wurtzite CdS in P63mc, Sb on S's site by DD-RSH-CAM => nearest-neighbor Sb-S distance (charge state +3) 2.46 angstrom, Sb off-site displacement, q = +3 2.02 angstrom, nearest-neighbor Sb-Cd distance (charge state +1) 2.80 angstrom, Sb off-site displacement, q = +1 0.06 angstrom, nearest-neighbor Sb-Cd distance (charge state 0) 2.73 angstrom, Sb off-site displacement, q = 0 0.07 angstrom